Simulation summary

Hf2Ru [I4/mmm, No. 139]; SCAN; energy of formation: -0.55 eV/atom
Al3PAsSb [C222, No. 21]; PET-OMat-S (machine-learned potential); energy of formation: -0.38 eV/atom
MgMn2NAs [Cmcm, No. 63]; DFT (PBEsol); energy of formation: -0.41 eV/atom
cubic double perovskite strontium aluminum tantalate; HSE06 hybrid DFT; energy of formation: -3.21 eV/atom